Computed values

ZrNbTe4 in P2/m was studied in r2SCAN+D4, where its E_exf per unit area equals 18.5 meV/Å² and its exfoliation energy per unit area without the van der Waals term equals 6.9 meV/Å².

CdZnSeS in Pna21 was studied in the study of doping limits (r2SCAN, against HSE06's band edges), where its lowest Fermi level attainable by p-type doping, referenced to the VBM equals -0.31 eV, its depth of the n-type pinning level below the bottom of the conduction band equals -0.45 eV and its higher of the two doping limits, each measured into the gap from its band edge equals -0.31 eV.

Al2CS in Pna21 was studied in r2SCAN+rVV10, where its V/N equals 15.2 Å³ per atom.

Within DD-RSH-CAM with spin-orbit coupling, RaHfN2 in Pna21 is found to have a computed band gap Eg of 2.85 eV.

Within G0W0 from r2SCAN (with r2SCAN's spin-orbit coupling added), TlIn3P4 in P-43m is found to have a computed minimum direct band gap (G0W0+SOC) of 0.74 eV and a computed ΔEg (direct minus fundamental, SOC-corrected G0W0) of 0.00 eV.

Within r2SCAN+rVV10, Ge2P2S6 in R-3 is found to have a barrier height for layer gliding of 1.58 meV/Å² and an interlayer sliding barrier (at the harder gap if there are two) of 1.58 meV/Å².

Within r2SCAN, CsLi2I3 in Cmcm is found to have a K0 of 13 GPa.

BiHgO2Cl in P21/m was studied in r2SCAN+rVV10, where its density ρ equals 8.25 g/cm^3, its formation energy with respect to competing phases equals 34 meV per atom and its atomisation energy per atom equals 3.11 eV per atom.